{"compound": "gaseous c-C4H7F", "system": "name: fluorocyclobutane", "method": "binary-encounter-Bethe (BEB) theory on G0W0 levels//ωB97X-D3(BJ)", "remark": "not checked against measurements", "total ionisation cross section σ_ion for 12 eV electrons [Å²]": 0.0600, "total ionisation cross section σ_ion for 15 eV electrons [Å²]": 0.918, "total ionisation cross section σ_ion for 20 eV electrons [Å²]": 3.12, "total ionisation cross section σ_ion for 30 eV electrons [Å²]": 6.87, "total ionisation cross section σ_ion for 50 eV electrons [Å²]": 10.3, "total ionisation cross section σ_ion for 70 eV electrons [Å²]": 11.2}